Within PBEsol on HSE06 geometries, the Ge<sub>Al</sub>–Zn<sub>Al</sub> center in alpha-Al<sub>2</sub>O<sub>3</sub> (R-3c) (charge -1, spin 1/2, about C3 symmetry, nucleus: O with 2 Al at 1.83 Å, 1 Ge at 1.99 Å and 1 Zn at 2.22 Å, 1.99 Å from the atom with the most spin, mean of 3 alike) (remark: this charge is never the stable one) is found to have an isotropic ¹⁷O hyperfine coupling a of -57.6 MHz, an axial ¹⁷O hyperfine coupling b (A∥ = a + 2b) of -9.75 MHz, a quadrupole coupling eQVzz/h of ¹⁷O of 2.89 MHz and a net spin on the atom (in its Voronoi cell) of 0.062 electrons. Ti on Zr's site next to interstitial O in monoclinic ZrO2 (P21/c) (charge -1, spin 1/2, about C1 symmetry, nucleus: O with 2 O at 2.04 to 2.34 Å and 3 Zr at 2.13 to 2.32 Å, part of the defect and with the most spin) was studied in HSE06 (remark: this charge is never the stable one), where its isotropic ¹⁷O hyperfine coupling a equals -58.5 MHz, its axial ¹⁷O hyperfine coupling b (A∥ = a + 2b) equals -95.4 MHz, its quadrupole coupling eQVzz/h of ¹⁷O equals -8.51 MHz, its field-gradient asymmetry η equals 0.26, its net spin on the atom (in its Voronoi cell) equals 0.591 electrons and its net s spin on the atom (in its PAW sphere) equals 0.011 electrons. Within PBEsol on HSE06 geometries, a Sc<sub>Hf</sub> center in monoclinic HfO<sub>2</sub> (P2<sub>1</sub>/c) (charge +1, spin 1, about C1 symmetry, nucleus: O with 2 Hf at 2.04 to 2.07 Å and 1 Sc at 2.16 Å, 2.56 Å from the atom with the most spin) (remark: a lower, rearranged state exists) is found to have an isotropic ¹⁷O hyperfine coupling a of -6.06 MHz, an axial ¹⁷O hyperfine coupling b (A∥ = a + 2b) of -12.0 MHz, a quadrupole coupling eQVzz/h of ¹⁷O of -2.70 MHz and a net spin on the atom (in its Voronoi cell) of 0.160 electrons. Within DD-PBE0 on HSE06 geometries, a Tc<sub>Ti</sub> center in rutile (TiO<sub>2</sub>) (charge +2, spin 1/2, about C2 symmetry, nucleus: O with 1 Tc at 1.74 Å and 2 Ti at 2.20 Å, 1.74 Å from the atom with the most spin) is found to have an isotropic ¹⁷O hyperfine coupling a of 2.80 MHz, an axial ¹⁷O hyperfine coupling b (A∥ = a + 2b) of 2.12 MHz, a quadrupole coupling eQVzz/h of ¹⁷O of -0.77 MHz and a net spin on the atom (in its Voronoi cell) of -0.026 electrons. The Ca<sub>Y</sub>–Zr<sub>Y</sub> center in cubic Y<sub>2</sub>O<sub>3</sub> (Ia-3) (charge +1, spin 1/2, on the Y site with 6 O at a mean 2.28 Å and the Y site with 6 O at a mean 2.28 Å, about C1 symmetry, nucleus: O with 4 Y at 2.26 to 2.35 Å, 2.83 Å from the atom with the most spin) was studied in r2SCAN on HSE06 geometries (remark: in a test radical the isotropic part was over 25% off the all-electron value), where its isotropic ¹⁷O hyperfine coupling a equals -12.5 MHz and its axial ¹⁷O hyperfine coupling b (A∥ = a + 2b) equals -14.7 MHz. The Al<sub>Hf</sub>–H<sub>i</sub> center in HfZrO<sub>4</sub> (Pc) (polar orthorhombic phase, Hf and Zr in alternate (001) planes, charge -1, spin 1/2, about C1 symmetry, nucleus: O with 2 Hf at 2.03 to 2.16 Å and 1 Zr at 2.12 Å, 3.52 Å from the atom with the most spin) was studied in r2SCAN on HSE06 geometries (remark: this charge is never the stable one; in a test radical the isotropic part was over 25% off the all-electron value), where its isotropic ¹⁷O hyperfine coupling a equals -20.9 MHz and its axial ¹⁷O hyperfine coupling b (A∥ = a + 2b) equals -3.20 MHz. Within PBEsol on HSE06 geometries, the C<sub>O</sub>–S<sub>O</sub> center in quartz (SiO<sub>2</sub>) (P3<sub>2</sub>21) (charge +1, spin 1/2, about C1 symmetry, nucleus: O with 2 Si at 1.58 to 1.63 Å, 3.98 Å from the atom with the most spin) is found to have an isotropic ¹⁷O hyperfine coupling a of -5.06 MHz, an axial ¹⁷O hyperfine coupling b (A∥ = a + 2b) of -2.61 MHz, a quadrupole coupling eQVzz/h of ¹⁷O of -5.07 MHz and a net spin on the atom (in its Voronoi cell) of 0.015 electrons. Within DD-PBE0 on HSE06 geometries, a Fe<sub>Ga</sub> center in beta-Ga<sub>2</sub>O<sub>3</sub> (C2/m) (charge -1, spin 2, on the Ga site with 6 O at a mean 2.00 Å, about Cs symmetry, nucleus: O with 2 Ga at 1.80 to 1.89 Å and 1 Fe at 2.08 Å, 2.08 Å from the atom with the most spin, mean of 2 alike) is found to have an isotropic ¹⁷O hyperfine coupling a of -11.2 MHz, an axial ¹⁷O hyperfine coupling b (A∥ = a + 2b) of -1.73 MHz, a quadrupole coupling eQVzz/h of ¹⁷O of -4.50 MHz and a net spin on the atom (in its Voronoi cell) of 0.045 electrons. Within PBEsol on HSE06 geometries, the Al<sub>Mg</sub>–Sc<sub>Mg</sub> center in B1 MgO (charge +1, spin 1/2, about C2v symmetry, nucleus: O with 6 Mg at 2.07 to 2.11 Å, 4.73 Å from the atom with the most spin, mean of 2 alike) is found to have an isotropic ¹⁷O hyperfine coupling a of -18.4 MHz, an axial ¹⁷O hyperfine coupling b (A∥ = a + 2b) of -0.12 MHz, a quadrupole coupling eQVzz/h of ¹⁷O of 0.17 MHz and a net spin on the atom (in its Voronoi cell) of 0.004 electrons. Within PBEsol on HSE06 geometries, the Ag<sub>Zn</sub>–F<sub>O</sub> center in zincite (ZnO) (charge +1, spin 1/2, about Cs symmetry, nucleus: O with 4 Zn at 1.94 to 2.04 Å, 3.04 Å from the atom with the most spin) is found to have an isotropic ¹⁷O hyperfine coupling a of -13.4 MHz, an axial ¹⁷O hyperfine coupling b (A∥ = a + 2b) of -2.11 MHz, a quadrupole coupling eQVzz/h of ¹⁷O of -0.45 MHz and a net spin on the atom (in its Voronoi cell) of 0.016 electrons. A Zn<sub>Ge</sub> center in rutile GeO<sub>2</sub> (charge +1, spin 3/2, about C2h symmetry, nucleus: O with 2 Ge at 1.84 to 1.89 Å and 1 Zn at 1.95 Å, 2.53 Å from the atom with the most spin, mean of 2 alike) was studied in r2SCAN on HSE06 geometries (remark: in a test radical the isotropic part was over 25% off the all-electron value), where its isotropic ¹⁷O hyperfine coupling a equals -15.3 MHz and its axial ¹⁷O hyperfine coupling b (A∥ = a + 2b) equals -9.96 MHz. Within PBEsol on HSE06 geometries, the Zn<sub>In</sub>–Zr<sub>In</sub> center in c-In<sub>2</sub>O<sub>3</sub> (charge +1, spin 1/2, on the In site with 6 O at a mean 2.19 Å and the In site with 6 O at a mean 2.19 Å, about C1 symmetry, nucleus: O with 4 In at 2.15 to 2.27 Å, 2.66 Å from the atom with the most spin) is found to have an isotropic ¹⁷O hyperfine coupling a of -7.17 MHz, an axial ¹⁷O hyperfine coupling b (A∥ = a + 2b) of -21.3 MHz, a quadrupole coupling eQVzz/h of ¹⁷O of -1.36 MHz and a net spin on the atom (in its Voronoi cell) of 0.133 electrons.